compound & case & method & remark & result \\
\hline
Co at the (11-23)[1-100] symmetric tilt grain boundary of hcp Ru & Γ = 1/0.83 atoms/nm² & DFT (r2SCAN) & only its sign was checked against measurements; the host has moments that may be an artifact & Rice-Wang change in the work of separation per solute atom (negative if embrittling) (solute at its most stable site on either fracture surface) -0.55 eV; change in the work of separation per area (solute at its most stable site on either fracture surface) -0.11 J/m² \\
H at the Σ5 (310)[001] symmetric tilt grain boundary in bcc Mo & one solute atom per 0.78 nm² & DFT-PBEsol & only its sign in r2SCAN was checked against measurements & Rice-Wang change in the work of separation per solute atom (negative if embrittling) (solute at its most stable site on either fracture surface) -0.47 eV \\
selenium at the Σ9 (221)[1-10] symmetric tilt grain boundary in fcc copper & Γ = 1/0.77 atoms/nm² & DFT-PBEsol & only its sign in r2SCAN was checked against measurements & Rice-Wang change in the work of separation per solute atom (negative if embrittling) (solute left where the cleavage finds it) -1.71 eV \\